## dimerized Si(100) slab (2×1 reconstruction, one terminal H per dimer atom), band of the C-H stretch of CH bonded to two C and Ru (4 modes per cell) at the reacting site after the step Si-H* + Ru(EtCp)(dmpd) → Si-Ru(EtCp)* + Hdmpd (dmpd = 2,4-dimethylpentadienyl), 1.2 nm² per periodic cell
rev-vdW-DF2 results
remark: the product may have lower forms
mean bond distance of the stretching bonds: 1.089 angstrom